| Compound | Case | Theory | Remark | d33,f with in-plane substrate clamping, along c [pm/V] |
|---|---|---|---|---|
| polar orthorhombic (Pca21) ZrO2 with Sb on 12.5% of the cation sites and compensating vacancies on 3.12% of the O sites | cell and ions relaxed to zero stress, single Zr28Sb4O62 SQS cell, single-domain state, 1 along the long axis, 3 along P measured from the fluorite phase | LDA | not checked against measurements; functionals disagree widely | -5.27 |
| polar orthorhombic (Pca2_1) Hf0.5Zr0.5O2, Al on 6.25% of cation sites, Ge on 3.12% of cation sites, compensating O vacancies on 1.56% of O sites | cell and ions relaxed to zero stress, single Zr15Hf14Al2GeO63 SQS cell, single-domain state, 1 along the long axis, 3 along P measured from the fluorite phase | HSE06 | not checked against measurements; the polar phase is strongly distorted | -3.86 |